{"compound": "Sc₃AlN₄", "space_group": "R-3m, no. 166", "system": "-0.5% uniaxial strain along [11-20]", "method": "DFT-PBE", "strain energy [meV atom⁻¹]": 0.329, "uniaxial stress σ (positive in tension) [GPa]": -1.801}
{"compound": "hexagonal LiZnSb", "space_group": "P63mc", "method": "HSE06@PBE", "computed E_g [eV]": 0.97}
{"compound": "Sb₂SeTe₂", "system": "isolated sheet", "method": "DFT (r2SCAN)", "remark": "doubtful", "computed direct gap E_g,dir [eV]": 1.012}
{"compound": "Ga₄AlNAs₄", "space_group": "I-4m2, no. 119", "method": "PBE+D3", "mean atomic volume [Å^3/atom]": 20.8}
{"compound": "LiVOS", "space_group": "P3m1, no. 156", "method": "DFT-PBE", "average v_F [10⁵ m/s]": 2.455}
{"compound": "Pb4SSeTe2", "space_group": "Pmm2", "system": "-1.6% biaxial strain in the (001) plane", "method": "optB86b-vdW", "computed direct gap E_g,dir [eV]": 0.341}
{"compound": "Sr₂TiVTe₆", "space_group": "P-3m1, no. 164", "method": "DFT-PBE", "DOS within ~0.2 eV of E_F [states/eV per atom]": 0.884, "spin polarization near E_F [%]": 43.75, "largest local magnetic moment (spin contribution) [μ_B]": 1.611}
{"compound": "PbRuO₃", "space_group": "Pm-3m, no. 221", "method": "DFT-PBEsol", "density [g cm⁻³]": 9.759, "average nearest-neighbor distance ⟨d_NN⟩ [Å]": 2.127, "lattice parameter a [Å]": 3.928, "average of the 12 shortest interatomic distances from the Pb site [Å]": 2.778}